Computed values

HSE06, as a correction to r2SCAN+rVV10 run on Be4CdTe5(312) [No. 82], against: water finished: ionisation energy calculated with HSE06 = 5.63 eV, electron affinity (EA) from the HSE06 hybrid functional = 2.88 eV
DFT (r2SCAN) run on NdScGe [I4/mmm] finished: degree of elongation of the equilibrium particle shape = 1, flatness of the minimum-surface-energy crystal shape = 1.418, fractional area of the dominant set of symmetry-equivalent faces on the Wulff polyhedron = 46 %, mean specific surface energy of the Wulff polyhedron = 1.04 J/m2, ΔE_f (5 nm particle) = -0.622 eV per atom, equilibrium crystal shape (ECS) sphericity Ψ = 0.90
DFT (r2SCAN) run on PdSc4Zn3 [No. 123] finished: cell volume per atom = 18 Å3/atom
r2SCAN0 run on MoO28Si7Y8 [No. 8] finished: calculated density = 4.17 g cm⁻³, formation energy ΔE_cp relative to the most competing phases = 28 meV per atom